## polar o-phase (Pca21) HfO2 (100) film with 6 layers of metal ions and vacuum on both sides, c-axis polarization, NH-for-O substitution on both sides of the slab (2 per side, cell area 25 Å²)
one-shot HSE06 on r2SCAN+rVV10 orbitals and geometries results
remark: not checked against measurements; sensitive to the arrangement of H; the k-mesh can miss a band edge
electron affinity (from the bulk band edge, mean of both faces): 0.42 eV

## polar o-phase (Pca21) ZrO2 (011) film with 8 layers of metal ions and vacuum on both sides, polar axis along c, 4 H2O adsorbed on each surface and 1 H⁺ transferred from the positive to the negative surface per 38 Å² cell
r2SCAN+rVV10 results
remark: not checked against measurements; some molecules are loosely bound and turn easily; sensitive to the arrangement of H; the k-mesh can miss a band edge
electron affinity (from the bulk band edge, polarization's positive face): 2.67 eV
electron affinity (from the bulk band edge, polarization's negative face): 1.73 eV